DFT results

Compound	Space group	Case	Theory	Remark	Result
TlIn	R-3m	-	PBEsol	-	DOS near E_F (about ±0.4 eV) 0.471 states/eV per atom
Li11Mg	P-6m2, No. 187	-	WC	-	DOS near E_F (about ±0.4 eV) 0.448 states/eV per atom
Mo6PtAl	Pm-3	-	r2SCAN	-	DOS near E_F (about ±0.4 eV) 0.636 states/eV per atom
Nb2C (niobium hemicarbide)	P-3m1, No. 164	substitutional boron on the carbon site (BC), 1 out of 9	PBE	-	DOS near E_F (about ±0.4 eV) 0.537 states/eV per atom
Fe5Rh2Pd3	P4/mmm, No. 123	-	PW91	-	DOS near E_F (about ±0.4 eV) 0.968 states/eV per atom; spin polarisation near the Fermi level -40.42 %; maximum local spin moment 3.097 Bohr magnetons
MoCoSi	F-43m, No. 216	-	PBE	doubtful	DOS near E_F (about ±0.4 eV) 1.101 states/eV per atom; spin polarisation near the Fermi level 18.40 %
Al12AgAu3	Im-3m	-	PBE	-	DOS near E_F (about ±0.4 eV) 0.413 states/eV per atom; Al3Ag–Al3Au mixing energy (Pm-3m endmembers as reference) 0.834 meV/atom
W2MoVS8	Pmm2, No. 25	substitutional rhenium on the tungsten site (Re_W) (site 1 of 2), 1 out of 4	LAK	-	DOS near E_F (about ±0.4 eV) 0.242 states/eV per atom
Hf2CN	C2/m, No. 12	neutral carbon vacancy defect (VC), periodic cell with 32 atoms	r2SCAN	-	DOS near E_F (about ±0.4 eV) 0.229 states/eV per atom
TiNbH4	R-3m, No. 166	neutral titanium vacancy defect (VTi), periodic cell with 24 atoms	revPBE	-	DOS near E_F (about ±0.4 eV) 0.304 states/eV per atom
HfVSe4	P21/c	-	r2SCAN	-	DOS near E_F (about ±0.4 eV) 0.402 states/eV per atom; spin polarisation near the Fermi level 73.78 %; maximum local spin moment 1.525 Bohr magnetons
pyrite-type palladium diarsenide	-	substitutional phosphorus on the arsenic site (PAs), 1 out of 16	r2SCAN	-	DOS near E_F (about ±0.4 eV) 0.204 states/eV per atom
Nb4C3	R-3m, No. 166	substitutional nitrogen on the carbon site (NC) (site 2 of 2), 1 out of 12	rev-vdW-DF2	-	DOS near E_F (about ±0.4 eV) 0.336 states/eV per atom
PtCoO2	R-3m	Fe substituting for Co, under -2.25% of biaxial strain in the (0001) plane (on the ordered crystal's own axes), 14.3% Fe	RPBE	-	DOS near E_F (about ±0.4 eV) 0.383 states/eV per atom; spin polarisation near the Fermi level -30.63 %; net spin magnetic moment per cell 0.700 Bohr magnetons; maximum local spin moment 0.852 Bohr magnetons
WZrSeTe3	P3m1, No. 156	-	PBE	-	DOS near E_F (about ±0.4 eV) 0.433 states/eV per atom
TaMoCo3Ni3	Amm2, No. 38	neutral cobalt on the molybdenum site (CoMo), periodic cell with 32 atoms	PBEsol	-	DOS near E_F (about ±0.4 eV) 0.854 states/eV per atom; spin polarisation near the Fermi level -18.19 %; net spin magnetic moment per cell 6.566 Bohr magnetons; maximum local spin moment 1.876 Bohr magnetons